Simulation summary

OFR2 predicts that WAl5 (space group P6322) has a near-Fermi-level density of states (DOS, window half-width ≈ 0.4 eV) of 0.192 states/eV per atom. rev-vdW-DF2 predicts that Nb substituting for Hf (site 1 of 2) in Hf2ZrTaS8 (space group P2/m) (1 in 4) has a near-Fermi-level density of states (DOS, window half-width ≈ 0.4 eV) of 0.372 states/eV per atom. DFT (r2SCAN) gives Al substituting for B in Sc2VIr5B2 (space group P4/mbm) (1 in 8) a near-Fermi-level density of states (DOS, window half-width ≈ 0.4 eV) of 0.409 states/eV per atom, a spin polarization near E_F of 23.49 % and a max. atomic spin moment m_s of 0.634 μ_B. DFT (r2SCAN) predicts that La substituting for Sm in SmTlS2 (space group R-3m) (1 in 7) (remark: doubtful: the cells may be in different spin or electronic states, so their differences needn't come from the stated change) has a near-Fermi-level density of states (DOS, window half-width ≈ 0.4 eV) of 0.429 states/eV per atom, a spin polarization near E_F of 88.71 %, a total magnetization of the cell of 30.12 μ_B and a max. atomic spin moment m_s of 4.997 μ_B. HISS gives K2TaSnO6 (space group Fm-3m) a near-Fermi-level density of states (DOS, window half-width ≈ 0.4 eV) of 0.418 states/eV per atom. DFT (LDA) predicts that a neutral indium monovacancy (V_{In}) in Sc4Ir2In (space group R-3m) (49-atom supercell) has a near-Fermi-level density of states (DOS, window half-width ≈ 0.4 eV) of 0.688 states/eV per atom. SG4 gives a neutral titanium monovacancy (V_{Ti}) (site 2 of 2) in Ti6C2NO3 (space group C2/m) (36-atom supercell) a near-Fermi-level density of states (DOS, window half-width ≈ 0.4 eV) of 0.393 states/eV per atom. HSE12 gives YAu2Si2 (space group I4/mmm) a near-Fermi-level density of states (DOS, window half-width ≈ 0.4 eV) of 0.192 states/eV per atom.